DFT results

With r2SCAN, we obtain for Ba1 Pt1 Zn3 [Imma] (remark: metallic, and in good metals electrons carry most of the heat) a bulk-to-shear modulus ratio of 2.73, a longitudinal wave velocity of 3.47 km/s, a sound velocity vT (shear mode) of 1.72 km/s, a mean sound velocity vm of 1.93 km/s, a ΘD of 204 K and a minimal lattice thermal conductivity (k_min) of 0.48 W/(m·K). Calculations on Rh3 Ru1 Si4 Sr2 [P-4m2] with r2SCAN (remark: metallic, and in good metals electrons carry most of the heat) yield a bulk-to-shear modulus ratio of 1.27, a longitudinal wave velocity of 5.35 km/s, a sound velocity vT (shear mode) of 3.32 km/s, a mean sound velocity vm of 3.66 km/s, a ΘD of 415 K and a minimal lattice thermal conductivity (k_min) of 0.97 W/(m·K). With r2SCAN, we obtain for CoSe5 [P2/m] (remark: metallic, and in good metals electrons carry most of the heat) a bulk-to-shear modulus ratio of 1.54, a longitudinal wave velocity of 3.88 km/s, a sound velocity vT (shear mode) of 2.29 km/s, a mean sound velocity vm of 2.54 km/s, a ΘD of 273 K and a minimal lattice thermal conductivity (k_min) of 0.62 W/(m·K). Calculations on MgIn8 [I4/mmm] with r2SCAN (remark: metallic, and in good metals electrons carry most of the heat) yield a bulk-to-shear modulus ratio of 7.52, a longitudinal wave velocity of 2.75 km/s, a sound velocity vT (shear mode) of 0.92 km/s, a mean sound velocity vm of 1.05 km/s, a ΘD of 106 K and a minimal lattice thermal conductivity (k_min) of 0.30 W/(m·K). With r²SCAN+rVV10, we obtain for SF6 [C2/m] a bulk-to-shear modulus ratio of 1.77, a longitudinal wave velocity of 2.77 km/s, a sound velocity vT (shear mode) of 1.57 km/s, a mean sound velocity vm of 1.75 km/s, a ΘD of 228 K and a minimal lattice thermal conductivity (k_min) of 0.63 W/(m·K). With r²SCAN+rVV10, we obtain for Au1 Ba1 Sb1 Te3 [P2_1/m] a bulk-to-shear modulus ratio of 1.86, a longitudinal wave velocity of 2.94 km/s, a sound velocity vT (shear mode) of 1.64 km/s, a mean sound velocity vm of 1.83 km/s, a ΘD of 170 K and a minimal lattice thermal conductivity (k_min) of 0.34 W/(m·K). Calculations on Mg2 P6 Pd21 [Fm-3m] with r2SCAN (remark: metallic, and in good metals electrons carry most of the heat) yield a bulk-to-shear modulus ratio of 3.82, a longitudinal wave velocity of 4.89 km/s, a sound velocity vT (shear mode) of 2.16 km/s, a mean sound velocity vm of 2.43 km/s, a ΘD of 294 K and a minimal lattice thermal conductivity (k_min) of 0.85 W/(m·K). With r²SCAN+rVV10, we obtain for PtTeSe [P3m1] a bulk-to-shear modulus ratio of 1.67, a longitudinal wave velocity of 3.29 km/s, a sound velocity vT (shear mode) of 1.90 km/s, a mean sound velocity vm of 2.11 km/s, a ΘD of 222 K and a minimal lattice thermal conductivity (k_min) of 0.49 W/(m·K). With r²SCAN+rVV10, we obtain for F5 Sb1 Sn1 [Pbcm] a bulk-to-shear modulus ratio of 1.88, a longitudinal wave velocity of 3.01 km/s, a sound velocity vT (shear mode) of 1.68 km/s, a mean sound velocity vm of 1.87 km/s, a ΘD of 221 K and a minimal lattice thermal conductivity (k_min) of 0.56 W/(m·K). Calculations on Al4 Sr3 Zn1 [Pmmn] with r2SCAN (remark: metallic, and in good metals electrons carry most of the heat) yield a bulk-to-shear modulus ratio of 1.66, a longitudinal wave velocity of 4.63 km/s, a sound velocity vT (shear mode) of 2.67 km/s, a mean sound velocity vm of 2.97 km/s, a ΘD of 291 K and a minimal lattice thermal conductivity (k_min) of 0.60 W/(m·K). With r²SCAN+rVV10, we obtain for Ag1 Ba4 Rh2 Zn1 [P-6m2] (remark: metallic, and in good metals electrons carry most of the heat) a bulk-to-shear modulus ratio of 4.51, a longitudinal wave velocity of 2.32 km/s, a sound velocity vT (shear mode) of 0.96 km/s, a mean sound velocity vm of 1.08 km/s, a ΘD of 97 K and a minimal lattice thermal conductivity (k_min) of 0.21 W/(m·K). Calculations on Ba3 Pd2 Zn4 [C2/m] with r2SCAN (remark: metallic, and in good metals electrons carry most of the heat) yield a bulk-to-shear modulus ratio of 3.54, a longitudinal wave velocity of 2.97 km/s, a sound velocity vT (shear mode) of 1.35 km/s, a mean sound velocity vm of 1.52 km/s, a ΘD of 150 K and a minimal lattice thermal conductivity (k_min) of 0.35 W/(m·K). Calculations on Ni1 Pt2 Sn4 [C2/m] with r2SCAN (remark: metallic, and in good metals electrons carry most of the heat) yield a bulk-to-shear modulus ratio of 2.95, a longitudinal wave velocity of 3.65 km/s, a sound velocity vT (shear mode) of 1.76 km/s, a mean sound velocity vm of 1.98 km/s, a ΘD of 215 K and a minimal lattice thermal conductivity (k_min) of 0.53 W/(m·K). Calculations on La1 S1 Se1 [P4/nmm] with r2SCAN (remark: metallic, and in good metals electrons carry most of the heat) yield a bulk-to-shear modulus ratio of 2.09, a longitudinal wave velocity of 4.74 km/s, a sound velocity vT (shear mode) of 2.56 km/s, a mean sound velocity vm of 2.86 km/s, a ΘD of 294 K and a minimal lattice thermal conductivity (k_min) of 0.66 W/(m·K). Calculations on As1 Ca2 Mg1 P1 [Cmc2_1] with r2SCAN yield a bulk-to-shear modulus ratio of 1.50, a longitudinal wave velocity of 5.80 km/s, a sound velocity vT (shear mode) of 3.44 km/s, a mean sound velocity vm of 3.81 km/s, a ΘD of 391 K and a minimal lattice thermal conductivity (k_min) of 0.84 W/(m·K). With r2SCAN, we obtain for Ni1 Ru4 Y5 [P4/mmm] (remark: metallic, and in good metals electrons carry most of the heat) a bulk-to-shear modulus ratio of 2.29, a longitudinal wave velocity of 4.79 km/s, a sound velocity vT (shear mode) of 2.52 km/s, a mean sound velocity vm of 2.81 km/s, a ΘD of 312 K and a minimal lattice thermal conductivity (k_min) of 0.76 W/(m·K). Calculations on Ir3 Ni1 Si4 Y2 [P-4m2] with r2SCAN (remark: metallic, and in good metals electrons carry most of the heat) yield a bulk-to-shear modulus ratio of 3.04, a longitudinal wave velocity of 5.20 km/s, a sound velocity vT (shear mode) of 2.49 km/s, a mean sound velocity vm of 2.80 km/s, a ΘD of 329 K and a minimal lattice thermal conductivity (k_min) of 0.88 W/(m·K). With r²SCAN+U, we obtain for Mn2InGaO6 [R3] a bulk-to-shear modulus ratio of 2.43, a longitudinal wave velocity of 6.97 km/s, a sound velocity vT (shear mode) of 3.59 km/s, a mean sound velocity vm of 4.02 km/s, a ΘD of 543 K and a minimal lattice thermal conductivity (k_min) of 1.6 W/(m·K). With r²SCAN+rVV10, we obtain for C9H24Cl2N2O [P-1] a bulk-to-shear modulus ratio of 2.91, a longitudinal wave velocity of 3.93 km/s, a sound velocity vT (shear mode) of 1.91 km/s, a mean sound velocity vm of 2.14 km/s, a ΘD of 309 K and a minimal lattice thermal conductivity (k_min) of 1.0 W/(m·K). With r2SCAN, we obtain for Mg2GaVO6 [R3] a bulk-to-shear modulus ratio of 2.89, a longitudinal wave velocity of 5.86 km/s, a sound velocity vT (shear mode) of 2.85 km/s, a mean sound velocity vm of 3.21 km/s, a ΘD of 443 K and a minimal lattice thermal conductivity (k_min) of 1.4 W/(m·K). Calculations on Ba4 In1 Zn3 [I4/mmm] with r2SCAN (remark: metallic, and in good metals electrons carry most of the heat) yield a bulk-to-shear modulus ratio of 1.49, a longitudinal wave velocity of 2.95 km/s, a sound velocity vT (shear mode) of 1.75 km/s, a mean sound velocity vm of 1.94 km/s, a ΘD of 176 K and a minimal lattice thermal conductivity (k_min) of 0.33 W/(m·K). Calculations on Ag1 Al3 La1 [I-4m2] with r2SCAN (remark: metallic, and in good metals electrons carry most of the heat) yield a bulk-to-shear modulus ratio of 1.65, a longitudinal wave velocity of 5.26 km/s, a sound velocity vT (shear mode) of 3.05 km/s, a mean sound velocity vm of 3.38 km/s, a ΘD of 364 K and a minimal lattice thermal conductivity (k_min) of 0.83 W/(m·K). With r2SCAN, we obtain for Cs1 Mo2 O8 Rh1 [P-3m1] a bulk-to-shear modulus ratio of 1.71, a longitudinal wave velocity of 3.83 km/s, a sound velocity vT (shear mode) of 2.20 km/s, a mean sound velocity vm of 2.44 km/s, a ΘD of 272 K and a minimal lattice thermal conductivity (k_min) of 0.64 W/(m·K). With r2SCAN, we obtain for As4 Hf1 Ni3 Pd1 Ti1 Zr1 [Pm] (remark: metallic, and in good metals electrons carry most of the heat) a bulk-to-shear modulus ratio of 2.17, a longitudinal wave velocity of 5.24 km/s, a sound velocity vT (shear mode) of 2.80 km/s, a mean sound velocity vm of 3.13 km/s, a ΘD of 369 K and a minimal lattice thermal conductivity (k_min) of 0.95 W/(m·K). With r2SCAN, we obtain for Co1 Ge1 Pr1 [P4/nmm] (remark: metallic, and in good metals electrons carry most of the heat) a bulk-to-shear modulus ratio of 1.71, a longitudinal wave velocity of 4.18 km/s, a sound velocity vT (shear mode) of 2.40 km/s, a mean sound velocity vm of 2.66 km/s, a ΘD of 289 K and a minimal lattice thermal conductivity (k_min) of 0.67 W/(m·K). Calculations on C10H8CoN14 [C2/c] with r²SCAN+rVV10 yield a bulk-to-shear modulus ratio of 4.21, a longitudinal wave velocity of 4.24 km/s, a sound velocity vT (shear mode) of 1.80 km/s, a mean sound velocity vm of 2.04 km/s, a ΘD of 271 K and a minimal lattice thermal conductivity (k_min) of 0.87 W/(m·K). With r2SCAN, we obtain for Co2 Ga2 Mn2 Ni1 Rh1 [P-4m2] (remark: metallic, and in good metals electrons carry most of the heat) a bulk-to-shear modulus ratio of 2.08, a longitudinal wave velocity of 5.72 km/s, a sound velocity vT (shear mode) of 3.10 km/s, a mean sound velocity vm of 3.46 km/s, a ΘD of 446 K and a minimal lattice thermal conductivity (k_min) of 1.2 W/(m·K). With r2SCAN, we obtain for Al3 Ti3 V2 [Immm] (remark: metallic, and in good metals electrons carry most of the heat) a bulk-to-shear modulus ratio of 2.32, a longitudinal wave velocity of 6.55 km/s, a sound velocity vT (shear mode) of 3.43 km/s, a mean sound velocity vm of 3.83 km/s, a ΘD of 457 K and a minimal lattice thermal conductivity (k_min) of 1.2 W/(m·K). With r²SCAN+rVV10, we obtain for Se4 Sn4 Te1 [I4/m] (remark: metallic, and in good metals electrons carry most of the heat) a bulk-to-shear modulus ratio of 2.55, a longitudinal wave velocity of 3.37 km/s, a sound velocity vT (shear mode) of 1.71 km/s, a mean sound velocity vm of 1.92 km/s, a ΘD of 187 K and a minimal lattice thermal conductivity (k_min) of 0.41 W/(m·K). With r2SCAN, we obtain for Ba2 Ga3 In1 Zn4 [P-4m2] (remark: metallic, and in good metals electrons carry most of the heat) a bulk-to-shear modulus ratio of 1.53, a longitudinal wave velocity of 3.92 km/s, a sound velocity vT (shear mode) of 2.32 km/s, a mean sound velocity vm of 2.56 km/s, a ΘD of 269 K and a minimal lattice thermal conductivity (k_min) of 0.59 W/(m·K). Calculations on Ag1 Al2 Si1 Sr1 [Imm2] with r2SCAN (remark: metallic, and in good metals electrons carry most of the heat) yield a bulk-to-shear modulus ratio of 1.40, a longitudinal wave velocity of 5.51 km/s, a sound velocity vT (shear mode) of 3.33 km/s, a mean sound velocity vm of 3.68 km/s, a ΘD of 399 K and a minimal lattice thermal conductivity (k_min) of 0.90 W/(m·K). Calculations on Ga1 Ru2 Sb1 [Fm-3m] with r2SCAN (remark: metallic, and in good metals electrons carry most of the heat) yield a bulk-to-shear modulus ratio of 2.83, a longitudinal wave velocity of 5.33 km/s, a sound velocity vT (shear mode) of 2.61 km/s, a mean sound velocity vm of 2.93 km/s, a ΘD of 353 K and a minimal lattice thermal conductivity (k_min) of 0.96 W/(m·K).